Calculated properties

Compound	System	Functional	Remark	Result
Nb solute atom at the Σ3 (112) symmetric tilt grain boundary about [1-10] in fcc Cu	in the boundary plane on an Cu site, 1 solute per 0.63 nm²	r2SCAN meta-GGA	this method missed its lab check	energy change on moving the solute from a substitutional site in bulk Cu to the segregation site -0.09 eV
Pt at the coincidence interface of Cu(111) with N-terminated WC-type TaN(0001)	one solute atom per 0.66 nm², matched at 4:3 surface cells, rotated by 30°, TaN strained by -0.6% and -0.6%	r2SCAN meta-GGA	not checked against measurements; an idealized interface, with no sites tried inside the TaN	lowest segregation energy, referenced to a substitutional site in bulk Cu (negative values favour segregation) -0.01 eV
nickel at the coincidence-lattice interface between Cu(111) and the N-terminated (000-1) face of wurtzite-structure AlN	solute at the most compressed of the Cu sites, 0.72 nm² of interface per solute, matching 13:9 surface unit cells, rotated 13.9°, AlN at -2.2% and -2.2% strain	r2SCAN meta-GGA	not checked against measurements; an idealized interface, with no sites tried inside the AlN; the cell's two interfaces act on each other across the thin layer	energy change on moving the solute from a substitutional site in bulk Cu to the segregation site -0.06 eV
Ti at the coherently matched interface of an h-BN bilayer with Cu(111)	substituting on the most open Cu site, one solute atom per 0.66 nm², matched at 1:1 surface cells, rotated by 0°, BN strained by 0.7% and 0.7%	r²SCAN+rVV10	not checked against measurements; an idealized interface, with no sites tried inside the BN	energy change on moving the solute from a substitutional site in bulk Cu to the segregation site 0.06 eV
F at the Cu(001)/TiN(001) coincidence interface	solute at the most stable interstitial site, one per 0.83 nm², 13:9 coincidence cell, 33.7° rotation, TiN strained by 1.5% and 1.5%	r2SCAN meta-GGA	not checked against measurements; an idealized interface, with no sites tried inside the TiN	energy change on moving the solute from a substitutional site in bulk Cu to the segregation site -1.86 eV